PBEsol on HSE06 geometries run on diamond cubic Si (space group Fd-3m), Pt–C defect pair (Pt_Si–C_i), charge +1, spin 1/2, about Cs symmetry, nucleus: Si with 1 C at 1.84 Å, 3 Si at 2.33 to 2.44 Å and 1 Pt at 2.68 Å, 1.84 Å from the atom with the most spin (remark: the isotropic part lacks core polarization) finished: ²⁹Si isotropic hyperfine coupling constant = 14.2 MHz, ²⁹Si anisotropic HFCC A_aniso (A∥ = A_iso + 2A_aniso) = 0.79 MHz